First-principles data

crystal & symmetry & case & method & remark & result \\
\hline
SiO2 on (001) silicon (model 2) & - & O atom (bonded to 2 Si at 1.64 to 1.65 Å with an angle of 163°; 3.8 Å from the defect's centre; 2.4 Å into the amorphous SiO2 from the interface) at interstitial H (charge +1; 5.4 Å into the amorphous SiO2 from the interface) in a stack & r2SCAN ΔSCF on HSE06 geometries & atoms' shifts narrowly missed their lab check; one small model of the interface & O 1s core-level shift with respect to the mean binding energy in the interior of a-SiO2 without the defect 0.74 eV \\
amorphous InGaZnO4 cooled from the melt at 270 K/ps & - & O atom (neighbours Zn at 2.01 Å (which has 3 O), Ga at 2.02 Å (4 O), Zn at 2.08 Å (4 O), In at 2.19 Å (5 O); 2.51 Å from the defect) at an O vacancy holding one H (charge +1; as H on metal; the missing O was bonded to 1 In, 1 Ga and 1 Zn; nearest metals Ga at 1.8 Å, Zn at 1.9 Å, In at 2.2 Å, Zn at 3.2 Å and Ga at 3.2 Å) & LAK ΔSCF on r2SCAN geometries & not checked against measurements; a learned potential made the glass; without the cell's charged background, about 0.2 eV higher per unit of positive charge & ΔE_B(O 1s) with respect to the pristine-film O average -0.07 eV \\
bixbyite indium(III) oxide & Ia-3, #206 & complex formed by a substitutional Ga impurity at the In site and the O self-interstitial, charge +2, on the In site with 6 O at 2.13 to 2.23 Å, atom: O with 2 O at 1.45 to 1.46 Å and 1 Ga at 1.94 Å, part of the defect & r2SCAN ΔSCF & such values missed their lab check; less sure, as charge may have moved towards the hole & O 1s XPS chemical shift relative to the defect-free host 6.12 eV; final-state contribution to the O 1s core-level shift relative to the perfect crystal 0.03 eV \\
amorphous HfO2 with 6.7 OH per nm² & - & O atom (bonded to C, and to Hf of the surface) of intact adsorbed benzaldehyde, coverage 0.84 per nm² & HSE06 ΔSCF on r2SCAN+rVV10 geometries & not checked against measurements; one small patch, and a learned potential made the glass & core-level O 1s binding-energy shift (relative to O bonded to C in gaseous benzaldehyde) -0.28 eV \\
α-cristobalite SiO2(101) with 4.9 single silanols per nm² & - & O atom (in C6H20HfLaN3O2; bonded to Hf and La) of the adsorbed product of the step La-O-H* + Hf(NMe2)4 → La-O-Hf(NMe2)3* + HNMe2 (earlier: LaCp3 binds at O-H and loses Cp as CpH, then H2O replaces the grafted group's Cp with OH, releasing CpH (twice)), coverage 0.61 per nm² & r2SCAN ΔSCF on r2SCAN+rVV10 geometries & not checked against measurements; the product may have lower forms & ΔE_B(O 1s) relative to O bound to 2 H in H2O(g) -5.05 eV; O 1s CLS in the initial-state approximation, relative to O bonded to 2 H in an isolated H2O molecule -1.10 eV; screening contribution to the O 1s binding energy shift with respect to O bound to 2 H atoms in gaseous H2O -3.95 eV \\
amorphous In-Ga-Zn oxide (In:Ga:Zn = 4:1:1) & - & O atom (neighbours Zn at 1.94 Å (which has 4 O), Zn at 1.95 Å (4 O), In at 2.02 Å (3 O); 2.99 Å from the defect) at an O vacancy holding one H (charge -1; as H on metal; the missing O was bonded to 3 In and 1 Ga; nearest metals In at 2.2 Å, In at 2.2 Å, Ga at 2.6 Å, In at 2.9 Å and In at 3.0 Å) & HSE06 ΔSCF on r2SCAN geometries & not checked against measurements; a learned potential made the glass; metals trap two of the electrons, and in HSE06 such forms are almost never as stable as charge +1; includes a lasting rearrangement of the glass; without the cell's charged background, about 0.2 eV higher per unit of positive charge & ΔE_B(O 1s) with respect to the pristine-film O average -0.55 eV \\
pristine Mo(110) & - & O atom (bonded to C, and to 2 Mo of the surface) of intact adsorbed RuCpEt(CO)2, 0.89 nm⁻² coverage & RPBE ΔSCF on r2SCAN+rVV10 geometries & not checked against measurements & core-level O 1s binding-energy shift (relative to O bonded to C in gaseous RuCpEt(CO)2, after adding the adsorbate-free surface's work function) -2.75 eV \\
Ru(0001) with one hcp-bound O atom per four top-layer Ru atoms (2×2 periodicity) & - & O atom (in CH3O3S; bonded to S, and to Ru of the surface; one of 3 alike) of reacted MeSO3H (split into CH3O3S (on Ru) and H (on O)), 0.99 nm⁻² coverage & PBEsol ΔSCF on r2SCAN+rVV10 geometries & not checked against measurements; other products may be lower & core-level O 1s binding-energy shift (relative to O bonded to S in gaseous MeSO3H, after adding the adsorbate-free surface's work function) -0.95 eV \\